At the HSE06 at r2SCAN's lattice level, the complex formed by F on the O site and Sn on the Si site (FO–SnSi) in quartz (silica) (#154) (C1-symmetric defect with net charge 0) shows a length of the defect's F-Si bond of 1.573 Å.